Compound & Symmetry & Theory & Remark & ΔE$_{f}$ [eV atom⁻¹] \\
\hline
Sb$_{2}$STe$_{2}$ & #160 & PW91 & doubtful: it includes the strain energy of another functional's geometry & -0.1 \\
In$_{2}$Ga$_{3}$PAs$_{4}$ & #119 & PET-OMat-S (machine-learned potential) & - & -0.3 \\
Na$_{2}$TaNbO$_{6}$ & #83 & optB86b-vdW & doubtful: it includes the strain energy of another functional's geometry & -2.8 \\
BaSrCaReS$_{6}$ & #82 & DFT-PBE & - & -1.3 \\
MgCdZn$_{2}$S$_{4}$ & #160 & DFT-r2SCAN & doubtful: it includes the strain energy of another functional's geometry & -1.1 \\
TaNbO$_{5}$ & #26 & TPSS & doubtful: it includes the strain energy of another functional's geometry & -2.7 \\
Cs6InAs3 & P21/m & MACE-MPA-0+D3(BJ) (machine-learned potential) & - & -0.4 \\
Tl$_{4}$Al$_{4}$P$_{4}$Sb$_{3}$As & #156 & DFT-r2SCAN & - & -0.1 \\